With r2SCAN+rVV10 on rev-vdW-DF2 geometries, we obtain for an ordered monolayer of the sulfonic acid C6H6O3S (R-SO3H → RSO3* + ½ H2, R = phenyl) on bare Pt(111) (remark: this kind of calculation missed its lab check; at one density or more, includes a rearrangement of the surface) an optimal packing density among 3.75, 4.28 and 5 (lowest energy per molecule) of 5.00 molecules/nm².
Calculations on an ordered monolayer of the sulfonic acid C12H26O3S (R-SO3H → RSO3* + H*, R = dodecyl, H* on a surface anion) on pristine (110) surface of rutile GeO$_{2}$ with r2SCAN+rVV10 on rev-vdW-DF2 geometries (remark: this kind of calculation missed its lab check; sensitive to the slab's thickness; at one density or more, not every molecule is bonded to the surface) yield an optimal packing density among 2.8, 3.74 and 4.2 (lowest energy per molecule) of 2.80 molecules/nm².
With BEEF-vdW on rev-vdW-DF2 geometries, we obtain for an ordered monolayer of the phosphonic acid C12H27O3P (R-PO(OH)2 → RPO3H* + ½ H2, R = dodecyl) on bare (10$\bar{1}$0)-oriented ruthenium surface (remark: this kind of calculation missed its lab check) a coverage Γ with the lowest energy per adsorbed molecule (3.49 or 4.36) of 4.36 molecules/nm².
Calculations on an ordered monolayer of the thiol C8H18S (R-SH → RS* + ½ H2, R = octyl) on bare (110)-oriented niobium surface with optB88-vdW on rev-vdW-DF2 geometries (remark: this kind of calculation missed its lab check) yield an optimal packing density among 3.72, 4.34 and 5.21 (lowest energy per molecule) of 4.34 molecules/nm².
Calculations on an ordered monolayer of the alkyne C10H18 (R-C≡CH → RCC* + ½ H2, R = octyl) on bare (111)-oriented silver surface with BEEF-vdW on rev-vdW-DF2 geometries (remark: this kind of calculation missed its lab check) yield an optimal packing density among 3.97, 4.63 and 5.56 (lowest energy per molecule) of 5.56 molecules/nm².
With r2SCAN+rVV10 on rev-vdW-DF2 geometries, we obtain for an ordered monolayer of the alkene C13H27N (Si-H* + R-CH=CH2 → Si-CH2CH2R*, R = 11-aminoundecyl) on Si(111), with one H on each top Si atom (remark: this kind of calculation missed its lab check) an optimal packing density among 3.13, 3.91 and 5.21 (lowest energy per molecule) of 3.91 molecules/nm².
With optB88-vdW on rev-vdW-DF2 geometries, we obtain for an ordered monolayer of the amine C8H19N (R-NH2 → RNH2*, R = octyl) on unfunctionalized MgO(100) (remark: this kind of calculation missed its lab check) an optimal packing density among 3.25, 3.79 and 4.55 (lowest energy per molecule) of 4.55 molecules/nm².
Calculations on an ordered monolayer of the thiol C11H25NS (R-SH → RS* + H*, R = 11-aminoundecyl, H* on a surface anion) on bare anatase TiO2(101) with rev-vdW-DF2 (remark: this kind of calculation missed its lab check; at one density or more, protons moved, so the layer isn't quite the equation's product) yield an optimal packing density among 2.58, 3.45 and 5.17 (lowest energy per molecule) of 2.58 molecules/nm².
With r2SCAN+rVV10 on rev-vdW-DF2 geometries, we obtain for an ordered monolayer of the carboxylic acid C7HF5O2 (R-COOH → RCOO* + H*, R = pentafluorophenyl, H* on a surface anion) on bare m-ZrO$_{2}$($\bar{1}$11) surface (remark: this kind of calculation missed its lab check) a coverage Γ with the lowest energy per adsorbed molecule (2.25 or 3.38) of 2.25 molecules/nm².
With BEEF-vdW on rev-vdW-DF2 geometries, we obtain for an ordered monolayer of the phosphonic acid C4H11O3P (R-PO(OH)2 → RPO3H* + ½ H2, R = butyl) on unfunctionalized NiAl(110) (remark: this kind of calculation missed its lab check) a coverage Γ with the lowest energy per adsorbed molecule (3.46 or 4.33) of 4.33 molecules/nm².